Task: estimate the PBEsol ΔSCF on r2SCAN+rVV10 geometries result for a Hf atom (bonded to 4 Br, and to W of the surface) of intact adsorbed HfBr4 on bare W(110) (coverage 0.88 per nm²) (remark: its lab check passed, but had no case like this; its calibration, in a metal, may not carry over; at best metastable, as a reacted form is lower; less sure for a transition metal in a compound).
Answer: Hf 4f7/2 XPS peak position on a Fermi-referenced binding-energy scale calibrated with one measured line 15.18 eV

Q: What does r2SCAN-D4//ωB97X-D3(BJ) give for the electron-induced dipolar dissociation of gaseous SbO(OH) into SbO⁺ and OH⁻ (remark: not checked against measurements)?
A: The thermodynamic threshold energy at 0 K is 10.23 eV.

Q: What does HSE06 hybrid DFT give for Y3Pd2 in R-3 (r2SCAN structure) (remark: a lower, magnetic state may exist)?
A: The G/A (ballistic) across (0001) is 0.298 ×10¹⁵ S/m², the G/A (ballistic) across (10-10) is 0.243 ×10¹⁵ S/m², the G/A (ballistic) across (11-20) is 0.242 ×10¹⁵ S/m² and the G/A (ballistic) across (10-11) is 0.252 ×10¹⁵ S/m².

Q: What does optB88-vdW//rev-vdW-DF2 give for the reaction AlClF2* → AlF2* + Cl* on Al/Ir-terminated IrAl(110) (remark: the same calculation in rev-vdW-DF2 missed its lab check; an earlier saddle may be higher)?
A: The barrier height from the adsorbed reactant to the transition state is 0.49 eV and the transition-state energy relative to the gas-phase reactant is -1.82 eV.

Task: estimate the r2SCAN+rVV10 result for an N atom (in C6H16NSi; bonded to 2 C and Si, and to Al of the surface) of reacted SiH3(NiPr2) (split into C6H16NSi (on Al and O) and H (on Al)) on Al2O3(0001) (α phase, clean surface) (coverage 0.73 per nm²) (remark: other products may be lower).
Answer: shortest N-C bond distance 1.52 angstrom, longest N-C bond distance 1.53 angstrom, nitrogen–silicon bond length 1.84 angstrom, d(N–Al_surf) 1.99 angstrom and perpendicular height above the outermost heavy atom of the adsorbate-free substrate 2.4 angstrom

Task: estimate the r2SCAN-D4//PBE0-D3(BJ) result for the gas-phase reaction SnMe3(NEtMe) → SnMe3(NHMe) + C2H4 (remark: not checked against measurements).
Answer: enthalpy of activation at 298 K (one step) 238.2 kJ/mol

Q: What does PBE0-D3(BJ)//ωB97X-D3(BJ) give for the gas-phase dissociation SnEt2Cl → SnEtCl + C2H5 (remark: not checked against measurements)?
A: The bond dissociation energy (BDE) at 0 K is 1.26 eV.

Task: estimate the ωB97M-V/SMD//B3LYP-D4 result for the hydrolysis of the Si–H bond of the silicon cluster model SiH(SiH3)2-H in water (no further explicit waters, etchant at 1 mol/L, direct path with no adduct) (remark: this method missed its lab check).
Answer: ΔG‡ at 25 °C (maximum rise in G from the reactants or any prior minimum) 179.6 kJ/mol and lg(k/s⁻¹) per bond from Eyring theory in pure H2O at 25 °C -18.7

Task: estimate the HSE06 hybrid DFT result for interstitial P in MgO in Fm-3m (remark: a lower state may be missing; an unsure finite-size correction; the host's gap may be too narrow; this method missed its lab check).
Answer: charge-state transition level (5+/3+) referenced to the VBM 1.36 eV and charge-state transition level (5+/3+) under the CBM 5.17 eV

Q: What does r2SCAN+rVV10 give for a vacuum-separated ZrO2 (112) slab containing 8 cation planes and constructed from the tetragonal structure (space group P42/nmc) (indexed on a 3.6 × 3.6 × 5.2 Å cell, with 4 H2O taken up on each face per 37 Å² cell) (remark: not checked against measurements; it may have no barrier to the lower form; only metastable)?
A: The energy with respect to the bulk monoclinic (P21/c) phase and isolated H2O at 0 K is -118.9 meV per cation and the energy relative to the most stable structure found for this film is 39 meV per cation.

Task: estimate the rev-vdW-DF2 result for the reaction Mo((CH3)3CN)* → Mo(CH3C(CH2)(CH3)N)* + H* on Mo/Si-terminated tetragonal MoSi2(110) (remark: this method missed its lab check; the barrier may be too low, as DFT didn't follow the whole path).
Answer: barrier height from the adsorbed reactant to the transition state 1.25 eV

Q: What does rev-vdW-DF2 give for an adlayer of NH2 on Si/Ti-terminated C54-TiSi2(131) (axes a < b < c) (1.11 nm² cell)?
A: The work function at a coverage of 7.2 per nm² is 2.54 eV, the q_Bader per adsorbate (average, 7.2 nm⁻²) is -0.72 e, the work function at a coverage of 9.0 per nm² is 2.71 eV, the q_Bader per adsorbate (average, 9.0 nm⁻²) is -0.71 e, the work function at a coverage of 10.9 per nm² is 2.62 eV and the q_Bader per adsorbate (average, 10.9 nm⁻²) is -0.72 e.

Task: estimate the optB88-vdW//rev-vdW-DF2 result for CH3NCH2 on tetragonal WSi2(112) with Si termination (remark: the same calculation in rev-vdW-DF2 missed its lab check on binding energies; the surface itself rearranges).
Answer: adsorption Gibbs free energy ΔG_ads(T, p) at T = 200 °C and p = 10 Pa, harmonic approximation -0.42 eV, adsorption Gibbs free energy ΔG_ads(T, p) at T = 300 °C and p = 10 Pa, harmonic approximation -0.14 eV and adsorption Gibbs free energy ΔG_ads(T, p) at T = 400 °C and p = 10 Pa, harmonic approximation 0.13 eV

Q: What does rev-vdW-DF2//r2SCAN+rVV10 give for the reaction Br* + H* → HBr(g) (recombinative desorption) at the two atoms of one dimer (Si-Br and Ge-H) on otherwise H-covered Si(001)-2×1 (2.36 nm² cell) (remark: not checked against measurements)?
A: The reaction energy ΔE_r to the isolated products is 2.45 eV.

Task: estimate the r2SCAN+rVV10 result for the reaction Se-Se + HF → Se-F + H-Se of one molecule with one Se-Se bond in vitreous GeSe2 (at one 2.36 Å bond picked as typical, with the attacked Se bonded to 1 Se and 1 Ge, and the leaving Se to 1 Ge and 1 Se at an angle of 98° to the bond) (remark: a learned potential made the glass; the attacked bond doesn't fully break).
Answer: zero-point vibrational energy correction to the reaction energy (isolated molecule and bare glass as reactants) -0.01 eV

Task: estimate the r2SCAN-D4/SMD//B3LYP-D4 result for the aqueous cleavage of the Si-O bond of Si(CH2Cl)(OH)2-OSiH3 (a cluster model of a low-k film or a silane's monolayer) by OH⁻ (3 further explicit waters, etchant at 1 mol/L, associative path) (remark: this method missed its lab check; the change with temperature is unreliable).
Answer: common logarithm of the transition-state theory (TST) rate per bond per second in 1 molar etchant at 80 °C 4.6

Task: estimate the rev-vdW-DF2 result for an ordered monolayer of the carboxylic acid C3H6O2 (R-COOH → RCOO* + ½ H2, R = ethyl) on bare TiN(100) (remark: not checked against measurements; a small difference, which magnifies errors).
Answer: energy change per molecule added on taking the packing density from 3.20 to 3.74 per nm² (negative if energy is released) -2.5 eV and energy change per molecule added on taking the packing density from 3.74 to 4.48 per nm² (negative if energy is released) -2.5 eV

Q: What does B2GP-PLYP-D3(BJ)//ωB97X-D3(BJ) give for the gas-phase ion-pair formation e⁻ + Zr(OtBu)4 → Zr(OtBu)3⁺ + OtBu⁻ + e⁻ (remark: not checked against measurements)?
A: The thermodynamic threshold energy at 0 K is 8.80 eV.

Task: estimate the r2SCAN meta-GGA result for an O atom (of a hydroxyl; neighbours Ga at 1.90 Å (which has 4 O), Ga at 2.03 Å (5 O); H at 0.978 Å; 0.98 Å from the defect) at interstitial H (charge +1; as a hydroxyl; nearest metals Ga at 2.3 Å, Ga at 2.4 Å, In at 2.6 Å, Ga at 3.0 Å and Ga at 3.0 Å) in amorphous InGaZnO4 generated with a cooling rate of 3 K/ps (remark: not checked against measurements; a learned potential made the glass; without the cell's charged background, about 0.2 eV higher per unit of positive charge; with the core hole its sign may differ).
Answer: initial-state O 1s core-level binding energy shift relative to the O average in the defect-free film 0.61 eV and initial-state chemical shift of the O 1s XPS binding energy from the same atom's defect-free value 1.06 eV

Q: What does HISS give for Re on Si's site in 4H-SiC in P63mc (on the hexagonal site of Si, net spin 1 μB at charge 0 and 0 μB at charge -1) (remark: such barriers missed their lab check, and real ones can be far lower)?
A: The E_b,n (classical, CC diagram, q = 0 before capture) is 0.16 eV and the Marcus electron-capture barrier, q = 0 is 0.14 eV.

Task: estimate the r2SCAN+rVV10 result for the band of the O-H stretch of hydrogen-bonded OH bonded to Si (2 modes per cell) at the reacting site after the step O-H* + Si(nPr)(OMe)3 → O-Si(nPr)(OMe)2* + MeOH on amorphous SiO2 with 4.1 OH per nm² (1.5 nm² cell) (remark: such values missed their lab check in r2SCAN+rVV10; one small patch, and a learned potential made the glass; the product may have lower forms).
Answer: ω_harm (intensity-weighted mean) 3424 cm⁻¹ and ν̃_harm with H replaced by ²H 2498 cm⁻¹

Q: What does r2SCAN+rVV10 give for Al-site Mg paired with Al-site Hf at the (11-20) 180° domain boundary in AlN (wurtzite) (the armchair inversion boundary, charge 0, defect at (0.333, 0.667, 0) and (-0.667, -0.333, 0) of the non-polar parent's cell, one defect per 107 Å² of wall)?
A: The minimum bond length at Mg in the minimum-energy configuration at the domain wall is 1.99 angstrom, the Bader charge on Mg at the lowest-energy domain-wall site is 1.69 e, the minimum bond length at Hf in the minimum-energy configuration at the domain wall is 1.97 angstrom, the Bader charge on Hf at the lowest-energy domain-wall site is 2.33 e, the min. Mg bond length (preferred domain) is 1.99 angstrom and the net Bader charge of Mg in the lower-energy domain is 1.69 e.

Q: What does HSE06-D3(BJ) on r2SCAN+rVV10 geometries give for a vertical heterostructure of anti-aligned WSe2 (bottom, AbA) and MoSe2 (top, CbC) monolayers (sites lettered from the bottom, anions in capitals, strained to a common lattice) (remark: not checked against measurements; sensitive to the layer spacing, which this method didn't relax)?
A: The total energy referenced to the AbA BaB-stacked structure is 33.77 meV per unit cell.

Task: estimate the HSE06 on r2SCAN geometries result for a Zn atom (bonded to 5 O at 1.88 to 2.42 Å) in amorphous Ga-Zn mixed oxide with a molar Ga-to-Zn ratio of 1:2 (defect-free, quenched sample 1) (remark: such values missed their lab check; a learned potential made the glass).
Answer: ⁶⁷Zn quadrupole coupling C_Q (eQV_zz/h) -33.8 MHz